Zr6Cr3CuIr2 (Cmmm) / DFT-HSE06 (remark: doubtful) / formation enthalpy -0.3 eV atom⁻¹
CdSiPBi (I2₁2₁2₁, No. 24) / DFT-PBEsol / formation enthalpy 0.1 eV atom⁻¹
Al₄PAs₂Sb (I4̄, No. 82) / DFT-r2SCAN / formation enthalpy -0.5 eV atom⁻¹
SrCa₃Ag (Pm3̄m, No. 221) / PET-OMAD-S (machine-learned potential) / formation enthalpy -0.1 eV atom⁻¹
CoAuSn4 (P4/mmm) / DFT (LDA) / formation enthalpy -0.1 eV atom⁻¹
Mn₄Zn₃GaSi₄ (Amm2, No. 38) / PET-OMat-S (machine-learned potential) / formation enthalpy -0.1 eV atom⁻¹
Zr₄AsP₃Te₂Se₂ (P1, No. 1) / DFT-PBEsol / formation enthalpy -1.1 eV atom⁻¹
CaRhAl₅ (P4/mmm, No. 123) / DFT-PBEsol / formation enthalpy -0.5 eV atom⁻¹